Computed values

Compound & Space group & System & Method & Remark & net magnetization [Bohr magnetons per atom] \\
\hline
CoNiGe & Pmc21 & (110) facet, 10.0 Å slab & LDA & - & 0.19 \\
UCuAs2 & P4/nmm & (100) facet, 3.9 Å slab & LDA & - & 0.25 \\
Ni4Au & C2/m & - & LDA & - & 0.45 \\
BaTaRhO6 & P312 & (11-20) facet, 5.3 Å slab & HSE06 & - & 0.00 \\
Sc2TiMnSi2 & P-4m2 & (001) facet, 7.0 Å slab & PBEsol & - & 0.20 \\
MgNi3 & P63/mmc & (10-10) facet, 8.9 Å slab & v2-sregTM & - & 0.33 \\
Co4SiGe & Pmn21 & - & LDA & - & 0.13 \\
In2V2O7 & C2/m & (110) facet, 15.4 Å slab & PBEsol & - & 0.06 \\
MnIr5 & - & (010) surface slab, approximately 11 Å thick, with Rh on the outermost Ir sites & vdW-DF-cx & - & 0.34 \\
Co4Ni & I4/m & (110) facet, 3.9 Å slab & PBEsol+SOC & - & 1.59 \\
SrCrMn2F8 & Cmmm & (100) facet, 3.5 Å slab & AM05 & not the ground state & 1.11 \\
Rb2MnI6 & Fm-3m & (111) facet, 12.8 Å slab & PBEsol+SOC & - & 0.35 \\
RbCrCl3 & C2/c & (100) surface, 12.0 Å film & PBEsol & not the ground state & 0.80 \\
Ta6Mo5Co & Immm & (001) facet, 6.7 Å slab & WC & - & 0.09 \\
TaCo & P63/mmc & (10-10) facet, 4.3 Å slab & r2SCAN & - & 0.65 \\
Nb4CrN5 & I4/m & (001) facet, 8.6 Å slab & r2SCAN & - & 0.32 \\
TiPd3Zn2 & P4/mmm & (101) surface, 11.0 Å film & r2SCAN+D3(BJ)-ATM & - & 0.17 \\
CoPd3 & I4/mmm & (100) facet, 5.7 Å slab & r2SCAN & - & 0.79 \\
CrAs2 & Cmc21 & (010) facet, 5.7 Å slab & MS-B86bl & - & 1.00 \\
TlCrBF6 & P1 & - & HLE17 & - & 0.44 \\
La5P4As & - & (001) surface slab, t_film ≈ 11 Å, surface ∥ parent {110}_cubic, outermost La → Nd & PBEsol & - & 0.64 \\
SrMnPdAs2 & I-4m2 & - & r2SCAN & - & 0.77 \\
FeF2 & Pbcn & (010) facet, 11.5 Å slab & r2SCAN & not the ground state & 1.33 \\
Fe4Pd4Ni5 & - & (100) surface slab, around 9 Å in thickness, indices relative to the ordered structure's axes, outermost Fe exchanged for Co & PBEsol & - & 1.22 \\
FeTi2Si2 & C2/m & (010) facet, 5.6 Å slab & r2SCAN+rVV10 & - & 0.46 \\
TiMnFeAl & F-43m & - & LDA & - & 0.50 \\
NpSe & Fm-3m & - & LDA & - & 2.05 \\
MnFeAs & F-43m & - & MS-PBEl & doubtful & 0.67 \\
La2Co4SiGeN2 & Amm2 & - & HSE06 & - & 0.78 \\
Sr2TiRuO6 & Fm-3m & - & PBEsol & doubtful: two programs disagree under PBEsol & 0.19 \\
Zr4CoAg & P4/mmm & (110) facet, 6.8 Å slab & r2SCAN & - & 0.38 \\
CsCaMnCl6 & C2 & (100) surface, 6.9 Å film & r2SCAN+rVV10 & - & 0.44 \\